Within r²SCAN, the Ca-Y-Pd compound CaYPd2 (P4/mmm) is found to have an imaginary part of the interband dielectric function at 0.5 eV of 33, an imaginary part of the interband dielectric function at 0.75 eV of 17, an imaginary part of the interband dielectric function at 1 eV of 23, an imaginary part of the interband dielectric function at 1.25 eV of 25, an imaginary part of the interband dielectric function at 1.5 eV of 20 and an imaginary part of the interband dielectric function at 2 eV of 7.6.

the rubidium lithium hafnium fluoride RbLiHfF6 (P-31c) was studied in r²SCAN, where its rubidium 4p occupation number per atom equals 6.0, its normalized first moment of the occupied Rb 4p projected density of states about the VBM equals -5.83 eV, its hafnium 5d occupation number per atom equals 1.5, its normalized first moment of the occupied Hf 5d projected density of states about the VBM equals -1.98 eV, its fluorine 2p occupation number per atom equals 5.6 and its normalized first moment of the occupied F 2p projected density of states about the VBM equals -0.93 eV.

the Ca-Mg-Ga-Al compound Ca2MgGa3Al4 (P-4m2) was studied in r²SCAN, where its imaginary part of the interband dielectric function at 3 eV equals 25 and its imaginary part of the interband dielectric function at 5 eV equals 4.9.

Within r²SCAN, the lanthanum hafnium germanide LaHfGe (I4/mmm) is found to have a La-site μ_spin magnitude (incl. SOC) of 0.32 μB, a Hf-site μ_spin magnitude (incl. SOC) of 0.51 μB and a net spin magnetic moment including spin–orbit interaction of 1.73 μB per formula unit.

Within r2SCAN+rVV10 shifted to the HSE06 gap, Cs2KGaI4 (P2/m) is found to have a direct optical absorption onset E_onset at 1 μm⁻¹ of 4.01 eV, a calculated absorption onset energy minus bandgap of 0.22 eV, a direct optical absorption onset E_onset at 10 μm⁻¹ of 4.38 eV, a direct optical absorption coefficient α at λ = 589 nm of 0.00 per μm and a theoretical maximum power conversion efficiency of a 0.5 μm thick solar cell from direct absorption of 0.0 %.

the Ba-La-Pd-Sn compound Ba2LaPd4Sn3 (P-4m2) was studied in r²SCAN, where its reflectance at 450 nm equals 37 %, its reflectance at 550 nm equals 46 %, its reflectance at 633 nm equals 48 % and its reflectance at 650 nm equals 48 %.

Within r²SCAN, the Ba-Mg-Zn-Ga compound BaMgZn2Ga (Imm2) is found to have a width of the hyperbolic frequency range of 0.00 eV and an average interband ε₂ between 800 and 2500 nm of 30.

Within r2SCAN+U+rVV10, CsSrCu2Cl6 (P-1) is found to have an E_hull of 59 meV atom⁻¹ and a density of 3.48 g cm⁻³.

Within r2SCAN+U, Cu2V3W(PO4)6 (P1) is found to have a worst-axis ρ0λ of 394 ×10⁻¹⁶ Ω m² and a transport spin polarization Pt of 100 %.

Sr2MnSnO6 (Fm-3m) was studied in r2SCAN+U, where its E_f equals -2.52 eV per atom.

Within r2SCAN+rVV10, K3Ba2US6 (C2/m) is found to have a bulk modulus divided by modulus of rigidity of 1.71, a speed of longitudinal sound waves of 3.95 km s⁻¹, a transverse acoustic velocity of 2.26 km s⁻¹, an average sound velocity of 2.51 km s⁻¹, a characteristic Debye temperature Θ of 241 K and an amorphous limit of the lattice thermal conductivity of 0.49 W m-1 K-1.

TiTaSi2As2 (P4mm) was studied in r²SCAN, where its EFG Vzz (Ti) equals -1.46 ×10²¹ V/m², its (Vxx − Vyy)/Vzz at the Ti site equals 0.00, its magnitude of the Ti quadrupole coupling constant equals 8.74 MHz, its highest zero-field quadrupole resonance frequency of the Ti nuclei equals 1.87 MHz, its EFG Vzz (Ta) equals -10.4 ×10²¹ V/m² and its (Vxx − Vyy)/Vzz at the Ta site equals 0.00.

the strontium palladium antimonide SrPd2Sb (R-3m) was studied in r²SCAN, where its CIE L* equals 78, its color coordinate a* equals -5, its CIELAB b* equals 31 and its chroma (C*ab) equals 31.

Y8As3NSe4 (R-3m) was studied in r²SCAN, where its real permittivity ε′ at 633 nm equals 2.4 and its dielectric loss factor ε″ at 633 nm wavelength equals 2.3.

Within r²SCAN, the palladium silver phosphide Pd4AgP (C2/c) is found to have an E_f of -0.29 eV per atom.

Within r2SCAN+U, Li2NiMnTi2O8 (C2/m) is found to have a shortest Li–O bond length of 1.91 angstrom, a shortest Mn–O bond length of 1.91 angstrom, a shortest Ti–O bond length of 1.94 angstrom and a shortest Ni–O bond length of 2.06 angstrom.

Within r²SCAN, CrMn3 (P-4m2) is found to have a saturation magnetization of 0.74 T and a spin polarization of the density of states at the Fermi level of -12 %.

Within r2SCAN+U shifted to the HSE06 gap, CrPaSi2O8 (I-4m2) is found to have a direct optical absorption onset E_onset at 1 μm⁻¹ of 3.09 eV, a calculated absorption onset energy minus bandgap of 0.07 eV, a direct optical absorption onset E_onset at 10 μm⁻¹ of 3.12 eV, a direct optical absorption coefficient α at λ = 589 nm of 0.00 per μm and a theoretical maximum power conversion efficiency of a 0.5 μm thick solar cell from direct absorption of 3.4 %.

the thallium technetium fluoride Tl2TcF6 (P-3m1) was studied in r²SCAN, where its basal-plane hole effective mass equals 9.6 m0.

Within r²SCAN, the lanthanum bismuth hydride La2BiH3 (C2/m) is found to have an effective mass of holes at 11° to the a-axis of 0.41 m0, an effective hole mass along a direction tilted 11° from the normal to the a–b plane of 0.69 m0 and a mh* along b of 0.80 m0.

MgCd3(CO3)4 (R-3) was studied in r²SCAN, where its EFG Vzz (Mg) equals -0.03 ×10²¹ V/m², its (Vxx − Vyy)/Vzz at the Mg site equals 0.00, its magnitude of the Mg quadrupole coupling constant equals 0.147 MHz and its highest zero-field quadrupole resonance frequency of the Mg nuclei equals 0.044 MHz.

Within r²SCAN, the Ca-Ag-In compound Ca6AgIn (I4/mmm) is found to have an average volume of calcium atoms by Bader partitioning of 29.6 Å³, an average volume of silver atoms by Bader partitioning of 46.5 Å³ and an average volume of indium atoms by Bader partitioning of 55.3 Å³.

C2H4ONF (P-1) was studied in r2SCAN+rVV10 shifted to the HSE06 gap, where its long-wavelength limit of the optical refractive index n∞ equals 1.56, its high-frequency relative permittivity equals 2.43, its real refractive index (589 nm) equals 1.57, its Δn (long-wavelength limit) equals 0.238, its Δn at 589 nm equals 0.252 and its Abbe value equals 57.

the Ta-W-Mo compound Ta3WMo (C2/m) was studied in r²SCAN, where its reflectance at 450 nm equals 51 %, its reflectance at 550 nm equals 54 %, its reflectance at 633 nm equals 56 % and its reflectance at 650 nm equals 56 %.